First-principles data

MACE-MPA-0 (machine-learned potential) predicts that NbCo3 (R-3m) has an enthalpy of formation of -0.15 eV atom⁻¹. When NbCo3 (phase not stated) is measured, the formation enthalpy is -14.1 kcal/mol (298 K).